Computed values

When MgPb2S2Se (P-3m1) (in the Pb2CdS2Se lattice) is calculated with DFT-PBEsol, the mean nearest-neighbour (NN) spacing is 2.858 Å and the mean distance between the magnesium site and the 6 closest atoms is 2.725 Å.

When MoW2NbSe8 (Pmm2) (+3% strain along [001], no Poisson relaxation) is calculated with PBE+D3(BJ), the mean nearest-neighbour (NN) spacing is 2.548 Å, the shortest Se–neighbor distance in the first coordination shell is 2.541 Å and the longest Se–neighbour distance in the first coordination sphere is 2.607 Å.

We ran DFT (r2SCAN) on Mg2GeZnS4 (P4mm) (+1.5% shear deformation between [100] and [001]) (remark: doubtful: the cells may differ in a second way, such as a distortion that only some of them made, so their differences needn't come from the stated change) and found that its mean nearest-neighbour (NN) spacing is 2.509 Å and its shortest Ge–neighbor distance in the first coordination shell is 2.495 Å.

When Zn6S2Se3Te (P3m1) (+4.5% shear strain between [0001] and [1-100]) is calculated with DFT-PBEsol, the mean nearest-neighbour (NN) spacing is 2.391 Å, the shortest Zn–neighbor distance in the first coordination shell is 2.304 Å and the longest Zn–neighbour distance in the first coordination sphere is 2.619 Å.